1. non-crystalline SiBCN with 8 atom % H (represented by Si₂₈B₂₄N₅₄C₈H₁₀), one CO molecule, at rest in the deepest energy well of a single cell, centered 3.14 Å from the closest atom of the undisturbed matrix, with a closest contact of 2.79 Å between O and H: r2SCAN+rVV10 (remark: the glass is a bond-switching model; for the intact gas, which may also react with the glass) harmonic wavenumber ν̃ of the highest-frequency guest mode in a rigid glass matrix 2150 cm-1, harmonic vibrational frequency of the guest's 2nd highest mode with the glass atoms frozen 150 cm-1, 3rd highest harmonic frequency of the guest (host atoms fixed) 130 cm-1, 4th highest harmonic frequency from the guest-only partial Hessian 90 cm-1, 5th highest harmonic frequency from the guest-only partial Hessian 50 cm-1, 6th highest harmonic frequency from the guest-only partial Hessian 30 cm-1
2. porous OSG (SiCOH) with CH3/Si = 2/3 (Si₂₇C₁₈O₄₅H₅₄ cell), one NH3 molecule, at rest in the deepest energy well of a single cell, centered 2.77 Å from the closest atom of the undisturbed matrix, with a closest contact of 2.31 Å between H and O: r2SCAN+rVV10 (remark: the glass is a bond-switching model) harmonic wavenumber ν̃ of the highest-frequency guest mode in a rigid glass matrix 3560 cm-1, harmonic vibrational frequency of the guest's 2nd highest mode with the glass atoms frozen 3550 cm-1, 3rd highest harmonic frequency of the guest (host atoms fixed) 3430 cm-1, 4th highest harmonic frequency from the guest-only partial Hessian 1650 cm-1, 5th highest harmonic frequency from the guest-only partial Hessian 1650 cm-1, 6th highest harmonic frequency from the guest-only partial Hessian 1070 cm-1